Simulation summary

| crystal | symmetry | system | theory | remark | E$_{surf}$ [J/m^2] |
|---|---|---|---|---|---|
| BaMnF$_{6}$(10$\bar{1}$0) slab | R$\bar{3}$m | - | r2SCAN+U | - | 0.36 |
| Ca$_{3}$Ni$_{7}$B$_{2}$(10$\bar{1}$1) slab | R$\bar{3}$m | non-spin-polarized | r²SCAN | - | 1.54 |
| LaPd$_{2}$Al$_{2}$(100) slab | P4/nmm | - | r²SCAN | - | 1.26 |
| Th2NiC2 | I4/mmm | (110) surface, no spin | r²SCAN | - | 1.17 |
| Zn$_{2}$SiTe$_{4}$(001) slab | I$\bar{4}$ | - | r2SCAN+rVV10 | - | 0.52 |
| V6GeP | Pm-3 | (111) surface | r²SCAN | - | 2.49 |
| NiAs-type TiAs | P63/mmc | (20-21) surface | r2SCAN+rVV10 | - | 1.67 |
| Ti2CrRh | P4/mmm | (101) surface | r²SCAN | - | 2.40 |
| Y$_{2}$Fe$_{5}$Ni$_{3}$B$_{2}$(10$\bar{1}$0) slab | P6mm | - | r²SCAN | - | 2.18 |
| tetragonal Ba$_{2}$YTaO$_{6}$(110) slab | - | - | r²SCAN | - | 1.13 |
| CoTa$_{3}$S$_{6}$(0001) slab | P6$_{3}$22 | alternative termination | r²SCAN | - | 0.61 |
| Rh$_{2}$InSi(001) slab | Pmmn | - | r²SCAN | - | 1.27 |
| MoP$_{2}$(111) slab | Cmc2$_{1}$ | - | r²SCAN | - | 1.65 |
| BaPd$_{3}$P$_{2}$(001) slab | C2/m | - | r²SCAN | - | 0.75 |
| Mn$_{2}$Co$_{3}$Al(110) slab | Cmmm | - | r²SCAN | - | 2.49 |
| SrCa(CO3)2 | Pmc21 | (010) surface | r2SCAN+rVV10 | - | 0.94 |
| monazite-type LaAsO$_{4}$(001) slab | - | - | r²SCAN | - | 0.65 |
| Au2BrCl3 | P-1 | (011) surface | r2SCAN+rVV10 | - | 0.14 |
| MgAl$_{2}$S$_{4}$(100) slab | I$\bar{4}$ | - | r²SCAN | - | 0.74 |
| LaRhHg(131) slab | Cmcm | - | r²SCAN | - | 0.85 |
| TaFeAs | Pnma | (110) surface | r²SCAN | - | 1.51 |
| Bi2(SO3)2(SO4) | C2/c | (31-1) surface | r²SCAN | - | 0.25 |
| YVFe11 | Imm2 | (103) surface | r²SCAN | - | 2.28 |
| Mg3Ni3MnO8 | R-3m | (11-23) surface | r2SCAN+U | may be polar | 1.92 |
| stannite copper zinc germanium sulfide | I-42m | (001)-oriented surface | r²SCAN | - | 0.49 |
| MnFeB$_{3}$(111) slab | Cmcm | - | r²SCAN | - | 1.99 |
| Zr$_{2}$TiC$_{2}$(101) slab | C2/m | - | r²SCAN | - | 1.95 |
| CaBe2Ge2-type BaPt$_{2}$As$_{2}$(112) slab | - | - | r²SCAN | - | 0.60 |
| LiTaO$_{2}$(0001) slab | P6$_{3}$/mmc | - | r²SCAN | - | 1.14 |
| ZnSnAsP(22$\bar{1}$) slab | Cc | - | r2SCAN+rVV10 | - | 0.97 |
| ordered Mg$_{0.5}$Hg$_{0.5}$SnP$_{2}$(211) slab | I$\bar{4}$ | - | r²SCAN | - | 0.68 |
| Co13Ni2 | P-1 | (001) surface | r²SCAN | - | 2.40 |